Computed values

tetragonal HfNb3O8 [I-42m, No. 121] by SevenNet-l3i5 (machine-learned potential) → formation enthalpy -2.59 eV atom⁻¹
VSSe, sheet by DFT-r2SCAN (remark: doubtful: it includes the strain energy of another functional's geometry) → formation enthalpy -0.93 eV atom⁻¹